The (10-12) surface of SrCa2O3 [P-3m1] was studied in r2SCAN, where its surface formation energy equals 0.69 J/m^2. a BaCu2O2(103) slab [I4_1/amd, No. 141] was studied in r2SCAN, where its surface formation energy equals 0.73 J/m^2. The (10-17) surface of Sr3Lu4O9 [R32] was studied in r2SCAN, where its surface formation energy equals 1.18 J/m^2. Within r2SCAN, a Ba3La4O9(01-12) slab [R3, No. 146] (remark: perhaps lowered by a distortion) is found to have a surface formation energy of 0.72 J/m^2. Within r2SCAN, a cubic perovskite barium bismuthate(221) slab (remark: perhaps lowered by a distortion) is found to have a surface formation energy of 0.61 J/m^2. a ZrCuGe2(113) slab [P4/nmm, No. 129] was studied in r2SCAN, where its surface formation energy equals 1.52 J/m^2. The (100) surface of BaIrGa6 [P4/mmm] was studied in r2SCAN, where its surface formation energy equals 0.93 J/m^2. Within r2SCAN, the (111) surface of Zn8TeSe7 [P-4m2] is found to have a surface formation energy of 0.40 J/m^2. Within r2SCAN, the (110) surface of Zn4SeS3 [P-43m] is found to have a surface formation energy of 0.51 J/m^2. Within r2SCAN, a UMn6Ge6(001) slab [Immm, No. 71] is found to have a surface formation energy of 1.28 J/m^2. a Ti3N2(01-15) slab [R-3c, No. 167] was studied in r2SCAN, where its surface formation energy equals 2.60 J/m^2. Within r2SCAN, a VZn2(107) slab [I4/mmm, No. 139] is found to have a surface formation energy of 1.69 J/m^2.